With r2SCAN+rVV10, we obtain for a 2-atom Au cluster on TiN(111) terminated by a complete NH layer at the positions of the next N layer (lowest-energy structure found, unreacted with the surface) (remark: this method missed its lab check; an idealized termination) a cluster binding energy per atom vs. separated adatoms on the surface (positive = bound) of 0.32 eV, a detachment energy of one atom to an isolated adatom of 0.63 eV, an energy per atom above the bulk-metal reference of 1.79 eV and a mean adsorption energy per atom relative to free atoms (positive = exothermic) of 2.03 eV.